DFT results

Calculations on ZnHfO3 in R3c, #161 with PBEsol yield a B0 of 180 GPa.
With MS-B86bl, we obtain for Ti2TaN3 in Immm, #71 an average DOS within approximately ±0.2 eV of the Fermi level of 0.408 states/eV per atom.
With HSE12s, we obtain for In2B3As3Sb2 in Imm2 (at 16 GPa) a calculated bandgap energy of 0.0 eV.
With PBEsol, we obtain for Cs2SrSn2SeS3 in Cm, #8 a modulus of rigidity (Hill average) of 8.77 GPa, a Hill-averaged Young's modulus of 23.33 GPa, a maximum zone-centre phonon frequency ω_max of the modelled cell of 285.2 cm^-1, an energy relative to the composition-weighted average of Cs2SrSn2Se4 and Cs2SrSn2S4 in their C2/m forms of 0.867 meV atom⁻¹, a ν_VRH of 0.331 and a longitudinal acoustic velocity (polycrystalline average) of 2.791 km/s.
Calculations on InAl4Sb5 in Imm2 (-1.5% biaxial strain in the (001) plane) with PET-OMAD-S (machine-learned potential) yield a cell volume per atom of 30 A^3/atom.
With optB88-vdW, we obtain for Sc2TiC2 in C2/c, #15 (at the lattice parameters of Sc2VC2) an average DOS within approximately ±0.2 eV of the Fermi level of 0.570 states/eV per atom.
With r²SCAN+D3(BJ), we obtain for Pt3SSe2Te3 in P3m1 (+1% uniaxial strain along [1-100]) a unit-cell parameter a of 3.897 Å, a c-axis length of 15.37 Å, a ρ_calc of 9.569 g cm⁻³, an average nearest-neighbor distance of 2.580 Å, a minimum distance from Te to its nearest neighbors of 2.624 Å and a longest center-to-vertex distance in the Te coordination polyhedron of 2.646 Å.
With optB88-vdW, we obtain for Cs2K2Cd2Te3Se in C2 a formation energy from the elements of -0.9 eV/atom.